WC predicts that the (010) surface of BaAuBiSe3 (space group P21/m) (6.4 Å film) (remark: doubtful: the cells may differ in a second way, such as a distortion that only some of them made, so their differences needn't come from the stated change) has an ionisation energy of 4.2 eV.

TM gives a (100) film of PtZn3 (about 8 Å thick) (remark: doubtful) a work function Φ of 4.5 eV.

r2SCAN gives InSbTe2 (space group R-3m, rhombohedral) a formation energy of -0.2 eV atom⁻¹.

PET-OMAD-S (machine-learned potential) gives Sc5Rh4Sn (space group P4/mmm) (remark: without LO-TO splitting) a highest-frequency Γ mode without LO–TO splitting of 305 1/cm.

PBEsol predicts that the (10-10) surface plane of ScOsGe (space group P-62m, hexagonal) (18.0 Å thin film) has a surface formation energy of 2.3 J/m².

LDA (VWN) predicts that a (10-10) film of La2Ir (slab thickness of about 11 Å) has a DOS within ~0.2 eV of E_F of 0.985 states/eV per atom.

PBEsol+DMFT gives Fe4Co2SiGe (space group P-4m2) a maximum PM-phase persistent d-shell moment of 2.448 μ_B and a maximum equal-time d-shell moment of 2.675 μ_B.

MACE-MPA-0 (machine-learned potential) gives the neutral strontium vacancy (16-fold site) in Sr5Al5Sn (space group P-6m2, hexagonal) (44-atom cell, chemical potentials of the pure elements) an E_f of 1.2 eV.

r²SCAN+D4 gives the (11-20) surface plane of AlB3N4 (space group R3m, rhombohedral) (6.7 Å thin film) an ionisation energy of 5.5 eV.

r²SCAN+SOC gives the (11-20) surface plane of Cd2HgSSe2 (space group P3m1, trigonal) (8.5 Å thin film) a conduction band minimum below the vacuum level of 4.4 eV.

PBEsol predicts that V8Pt (space group I4/mmm) has a bulk modulus K of 216 GPa.

HSE06 gives Cs3CuF6 (space group P-1) a theoretical maximum bandgap in the neighbourhood of the Fermi energy of 3.971 eV, a theoretical HOMO-LUMO gap of 3.863 eV and a maximum site-projected spin moment of 1.211 μ_B.

HSE06 predicts that an iridium-for-phosphorus substitution in Ag3PSe4 (space group Pmn2_1, orthorhombic) (1 of 4 replaced) (remark: doubtful: it includes the strain energy of another functional's geometry) has a substitutional energy of 1.5 eV.

r2SCAN predicts that the (100) surface of Mg2LaInSi (space group I4mm) (6.6 Å film) has a ⟨d_NN⟩ of 2.792 angstrom, a distance between the top and bottom atomic planes of the slab of 4.990 angstrom and a shortest interatomic distance of 2.592 angstrom.

MS1 predicts that Ti4InGeN2 (space group P-6m2) has a DOS within ~0.4 eV of E_F of 0.519 states/eV per atom.

PBEsol gives the (001) surface plane of Sc2IrO6 (space group P4_2/mnm, tetragonal) (4.7 Å thin film) a work function Φ of 3.5 eV.

HSE06 predicts that HfAu (space group Pmma, orthorhombic) (remark: doubtful: it relaxed to a cell whose proportions differ from the given one's by over 8%) has a theoretical band gap of 0.0 eV.

HSE06 gives a neutral O vacancy (site 4 of 4) in CaZrTi2O7 (space group C2) (33-atom cell) a theoretical maximum bandgap in the neighbourhood of the Fermi energy of 3.486 eV and a theoretical HOMO-LUMO gap of 1.787 eV.

PBEsol predicts that a (110) film of NbMnCoGa (t ≈ 10 Å, outermost Co atoms replaced with Fe) has a magnetic moment of 0.4 Bohr magnetons per atom.

PBEsol+DMFT gives the (100) surface plane of Co3Ni (space group I4/mmm, tetragonal) (5.2 Å thin film) a theoretical band gap of 0.0 eV.

SevenNet-0 (machine-learned potential) predicts that CaAlSi (space group I4_1md, tetragonal) has a bulk modulus K of 52 GPa.

LDA predicts that the (100) surface plane of Ca4Zn3In (space group I4/mmm, tetragonal) (10.4 Å thin film) has a work function Φ of 2.4 eV.

WC predicts that PdZn3 (space group I4/mmm, tetragonal) has a DOS within ~0.2 eV of E_F of 0.221 states/eV per atom and a mean carrier speed at the Fermi energy of 10.50 10⁵ m/s.

HSE06 gives the (010) surface of CsSnF2Br (space group Cm) (10.7 Å film) (remark: doubtful: it includes the strain energy of another functional's geometry) a surface formation energy of 0.1 J/m².